First-principles data

SevenNet-l3i5+D3(BJ) (machine-learned potential) run on barium tin nitride (BaSn2N2) (R-3m) finished: shear modulus (VRH average) = 16.83 GPa, aggregate Young's modulus Y (VRH) = 46.62 GPa, C11 = 105.9 GPa, C12 = 43.01 GPa, C13 = 44.93 GPa, C33 = 132.3 GPa
GGA-PBEsol run on ordered CsAgSe0.5Te0.5 (P-6m2) finished: V/N = 34 Å³ per atom
BEEF-vdW run on ordered Ba0.25Sr0.75NiSi (I4mm) finished: formation enthalpy = -0.5 eV per atom
r2SCAN+D3(BJ) run on ordered CuIn0.5Ga0.5Se2 (I-4) (remark: doubtful: it includes the strain energy of another functional's geometry) finished: formation enthalpy = -0.5 eV per atom